[r2SCAN] In8AsPSb6 in Imm2, +1.5% uniaxial strain along [100], other dimensions held: average nearest-neighbour interatomic distance = 2.734 Å, shortest Sb nearest-neighbour distance = 2.797 Å, longest Sb–neighbour distance in the first coordination sphere = 2.866 Å